Simulation summary

formula	symmetry	functional	magnetization M [Bohr magnetons per atom]
Ba2TiTa2O6(BO3)2	R-3	r2SCANh	0.00
Ga5P3Se3	Pmc2_1, No. 26	r2SCAN+rVV10	0.00